First-principles data

r2SCAN+rVV10 run on Ge4SeS3 in P-1, Te on Se's site, an ordered alloy finished: Bader charge of the Te atom in charge state 0 = -0.38 e